In3Au3PdSn2 [P3m1], neutral In vacancy (4-fold site), 36-atom cell, from the pure elements by r2SCAN+SOC (remark: doubtful: it includes the strain energy of another functional's geometry) => formation energy 0.81 eV